First-principles data

Cu3F8Zn in Cm, No. 8, Sb-for-Cu substitution (site 2 of 3), 1-in-9 replacement by DFT (PBEsol) (remark: doubtful) → spin polarisation in the vicinity of the Fermi level -78.26 %, total magnetic moment per cell 7 μB
YbFe2Ge2 in I4/mmm by HISS (remark: doubtful: the result may owe much to the strain of another method's geometry) → maximum local spin moment 2.840 μB
AuCu2Pt9 in P4/mmm, No. 123, neutral Pt vacancy (site 1 of 4), 48-atom host supercell by DFT (PBEsol) → DOS near EF (about ±0.4 eV) 0.914 states/eV per atom
Y3AuAl3Si2 in P31m, neutral Au vacancy, 54-atom cell by HSE06 hybrid DFT → DOS near EF (about ±0.4 eV) 0.338 states/eV per atom
Y2Rh2Zn in C2/c by SG4 → DOS near EF (about ±0.2 eV) 0.530 states/eV per atom
HfS5Se3Sn3 in Pm, No. 6 by HISS → calculated band gap Eg 1.33 eV
Sc5Te3 in P63/mcm, No. 193, Mo-for-Sc substitution (5-fold site), 1-in-20 replacement by r²SCAN+SOC → DOS near EF (about ±0.4 eV) 0.810 states/eV per atom
Al5Mo in R-3c, No. 167, Au-for-Mo substitution, 1-in-8 replacement by PET-OMat-S (machine-learned potential) → substitution energy 1.83 eV
ordered Hf0.5Zr0.5SnS4 in I-4m2, No. 119 by HSE06 hybrid DFT → calculated band gap Eg 1.89 eV
BF6K2(010) surface in Cm, No. 8, film thickness 7.8 Å by HSE06 hybrid DFT (remark: doubtful: it includes the strain energy of another functional's geometry) → surface energy γ 0.13 J m-2
ordered W0.5Mo0.5Se0.5Te1.5 in Pmm2, No. 25, Br-for-Te substitution (site 1 of 3), 1-in-12 replacement by HSE06 hybrid DFT → calculated largest gap near EF 0.550 eV, calculated energy separation between the highest filled and lowest empty states 0.000 eV
ordered Ga0.8Al0.2P0.8As0.2(100) surface in I-4m2, No. 119, film thickness 5.8 Å by HSE12 → electron affinity χ 4.73 eV
Mo2Se2Te4W in P-6m2, No. 187, As-for-Te substitution (site 2 of 2), 1-in-16 replacement by rVV10 (remark: doubtful: the moment doesn't fit the electron count, so bands are partly filled on this k-mesh) → calculated largest gap near EF 0.430 eV, calculated energy separation between the highest filled and lowest empty states 0.000 eV
MoRuGe4 in P21/m, (100) surface, 18.9 Å film by r2SCAN meta-GGA → DOS near EF (about ±0.2 eV) 0.349 states/eV per atom
Al4CaPt(110) surface in Cmcm, No. 63, film thickness 8.1 Å by DFT (PBEsol) → surface energy γ 1.37 J m-2
AsSc in P63/mmc, No. 194 by rSCAN → DOS near EF (about ±0.4 eV) 0.129 states/eV per atom
AlB2N3, O-for-N substitution in a sheet, O doping level: 8.33% by DFT (PBEsol) (remark: doubtful: the moment doesn't fit the electron count, so bands are partly filled on this k-mesh) → total magnetic moment per cell 0.621 μB, maximum local spin moment 0.013 μB
Mg2LaTaN4 in Pmn21, As substituting for N (site 1 of 3), 1 in 16 by r2SCAN meta-GGA → substitution energy 1.65 eV
Al2GeN4Zn in I-42m, No. 121, Si-for-Ge substitution, 1-in-5 replacement by r2SCAN meta-GGA → cell parameter a 4.451 Å, c-axis length 8.680 Å, average nearest-neighbor distance at the 4-coordinate dopant site 1.761 Å, volume change per atom -1.003 %
B2Nb3 in P4/mbm, No. 127 by r2SCAN meta-GGA → DOS near EF (about ±0.4 eV) 0.295 states/eV per atom
Ag2CuSe4Sn(100) surface in I-4, No. 82, film thickness 8.8 Å by r2SCAN meta-GGA → DOS near EF (about ±0.2 eV) 0.499 states/eV per atom
Ag5PdSn2 in P3m1, No. 156, Li-for-Ag substitution (site 3 of 5), Li doping level: 20% by DFT-LDA → DOS near EF (about ±0.4 eV) 0.320 states/eV per atom
Pb4SnTe5(100) surface in Immm, No. 71, film thickness 9.1 Å by SevenNet-l3i5 (machine-learned potential) → surface energy γ 0.22 J m-2
SnHgS2 in P-1 by DFT (PBEsol) → V/N 23.2 Å3/atom